Calculations on CsTlHgF6 [P312] with HSE yield a computed minimum direct band gap of 4.39 eV. Calculations on CsCa2InBr6 [R3] with HSE yield a computed minimum direct band gap of 4.43 eV. Calculations on RbZnSb [P63/mmc] with HSE yield a computed minimum direct band gap of 1.18 eV. With HSE, we obtain for NaTaSe2 [P63/mmc] a computed minimum direct band gap of 1.60 eV. With HSE, we obtain for LaScS3 [Pnma] a computed minimum direct band gap of 2.79 eV. Calculations on rubidium hexafluorozirconate [P-3m1] with r2SCAN0 yield a computed minimum direct band gap of 10.54 eV, a density ρ of 4.07 g/cm³ and a signed distance to the hull of all other phases (positive above) of 10 meV atom⁻¹. Calculations on LuYF6 [P-1] with HSE yield a computed minimum direct band gap of 10.66 eV. Calculations on BaP4 [I-4m2] with HSE yield a computed minimum direct band gap of 1.52 eV.